Calculated properties

Formula, Space group, Method, Remark, Result
Pr2Co2SnC, Immm, r2SCAN, 4f moments left out, maximum local moment m_max 0.88 μ_B; magnetisation μ_0M 0.00 T; modulus of the electron spin polarization P(E_F) 0.00 %; E(lowest non-FM order) − E(FM) -22 meV per magnetic atom
BiGeTe3, P-31m, optB86b-vdW, -, V/N 33.7 A^3/atom